HSE06 hybrid DFT gives GaCuSi₂O₆ [R3, no. 146] (remark: doubtful) a calculated widest band gap in the vicinity of the Fermi level of 2.432 eV.